Calculated properties

crystal  space group  case  functional  remark  calculated bandgap energy [eV]
SnGe  Pm  -  rSCAN  -  0.00
WMoTe4  C2/m  -  HSE06@PBE  -  1.16
Ru2CoNi  P2/m  -  RPBE  -  0.00
wurtzite tin carbide  -  initialized in the wurtzite phase  PBE  -  0.80
BiSb3S2Te4  R3m  under biaxial strain of +1.2% in the (001) plane  HSE06  doubtful: the gap is so narrow that the bands may be crossed or inverted  0.03
CsLuCuO3  Imm2  -  PBE  -  0.00
TiSiO4  P2  -2.4% uniaxial strain along [010]  SCAN  -  4.11
Hf2CAl  Imm2  -  LDA  -  0.00